Computed values

HSE06 gives a pair made of C on the B site and N on the B site in h-BN (at the measured lattice, charge 0, spin 1/2, about C1 symmetry, nucleus: B with 3 N at 1.46 to 1.48 Å, 2.5 Å from the atom with the most spin) a quadrupole coupling eQVzz/h of ¹¹B of 3.29 MHz, a field-gradient asymmetry η of 0.10, a net spin on the atom (in its Voronoi cell) of 0.046 electrons, a net s spin on the atom (in its PAW sphere) of 0.004 electrons and a net p spin on the atom (in its PAW sphere) of 0.025 electrons.